First-principles data

With harmonic transition-state theory on rev-vdW-DF2, we obtain for the dissociation of adsorbed SiIN(CH₃)₂ into adsorbed N(CH₃)₂ and SiI on the Si-terminated C54 TiSi₂(111) surface (remark: this method missed its lab check on barriers; a lower minimum than the products' lies just after the saddle) a log10 of the backward rate constant in s⁻¹ (300 °C, per site at unit coverages) of 9.3.
Calculations on the reaction CH3NH2* → CH2NH2* + H* on Si-terminated hexagonal MoSi2(10-11) with harmonic transition-state theory on rev-vdW-DF2 (remark: this method missed its lab check on barriers; the surface itself rearranges) yield a log10 of the backward rate constant in s⁻¹ (300 °C, per site at unit coverages) of 0.9.